Simulation summary

Suzuki-type Li₆VCl₈ by GW (G0W0 from r2SCAN) → calculated smallest valence-to-conduction band separation at the same k-point 5.07 eV, bandgap calculated with spin–orbit coupling (SOC) 5.07 eV, Z_VBM 0.75, Z factor at the conduction band edge 0.75
CuSe (copper(II) selenide) (#63) by DFT (r2SCAN) → real part of the dielectric constant at a wavelength of 633 nm 7.5, imaginary part of the relative permittivity at 633 nm 7.9
Zn₂GaV₃O₁₁ (#2) by DFT (r2SCAN) → K/G 3.28, vl 6.70 km s⁻¹, shear sound velocity 3.12 km s⁻¹, average elastic wave velocity vm 3.51 km s⁻¹, θD 457 K, minimum lattice contribution to the thermal conductivity 1.4 W m-1 K-1
La₂MgS₃ (#164) by DFT (r2SCAN) → L* value 58, CIE 1976 a* coordinate 17, yellowness (b*) 22, C* 27
Mg₇Zr₂ (#162) by DFT (r2SCAN) → absorption cross section per unit volume of a small sphere in water from 400 to 700 nm 11 μm²/μm³, absorption cross section per unit volume of a small sphere in water from 700 to 1350 nm 3.5 μm²/μm³
NdAsO₄ (neodymium arsenate) (#88) by DFT (r2SCAN) → avg. Bader charge (Nd) 2.33 e, avg. Bader charge (As) 2.86 e, avg. Bader charge (O) -1.30 e
SrMg3Ag2 (C2/m) by DFT (r2SCAN) → electric field gradient (EFG) Vzz at strontium nuclei 1.97 ×10²¹ V/m², ηQ(Sr) 0.84, magnitude of CQ(Sr) 14.6 MHz, highest-frequency Sr NQR line 2.28 MHz
Fe3Cm(BO3)4 (R32) by r2SCAN+U → 3d-projected electron count per Fe site in the occupied bands 5.6, centroid of the occupied Fe 3d PDOS (E_VBM = 0) -5.88 eV, Cm 6d PDOS per atom integrated over occupied states 1.1, centre of the filled Cm 6d band with respect to the valence band maximum -3.51 eV, Cm 5f PDOS per atom integrated over occupied states 7.1, centre of the filled Cm 5f band with respect to the valence band maximum -0.86 eV
ZnSc6S5 (C2/m) by DFT (r2SCAN) → real part of the dielectric constant at a wavelength of 633 nm -6.2, imaginary part of the relative permittivity at 633 nm 12
ordered Sr₀.₅Ca₀.₅Ni₂ (#216) by DFT (r2SCAN) → stiffness matrix element C11 132 GPa, stiffness matrix element C12 70.2 GPa, stiffness matrix element C44 42.6 GPa
In₈Bi₃ (#12) by r2SCAN+rVV10 (remark: metallic, and in good metals electrons carry most of the heat) → K/G 6.98, vl 2.45 km s⁻¹, shear sound velocity 0.85 km s⁻¹, average elastic wave velocity vm 0.97 km s⁻¹, θD 95 K, minimum lattice contribution to the thermal conductivity 0.25 W m-1 K-1
MgAgAs-type LuPtSb by DFT (r2SCAN) → avg. Bader charge (Lu) 1.73 e, avg. Bader charge (Pt) -1.54 e, avg. Bader charge (Sb) -0.19 e
Ba₃Ru₄Ga₄ (#217) by DFT (r2SCAN) → E_form -0.27 eV per atom
V6MnRu (Amm2) by DFT (r2SCAN) → E_form -0.20 eV per atom
Hf₂Cr₃Si (#166) by DFT (r2SCAN) → V/N 14.9 Å³/atom
BaSnSe2F (P4/nmm) by r2SCAN+rVV10 → absorptive part of the interband relative permittivity at 0.5 eV 0.12, absorptive part of the interband relative permittivity at 0.75 eV 1.8, absorptive part of the interband relative permittivity at 1 eV 1.8, absorptive part of the interband relative permittivity at 1.25 eV 4.6, absorptive part of the interband relative permittivity at 1.5 eV 6.3, absorptive part of the interband relative permittivity at 2 eV 6.2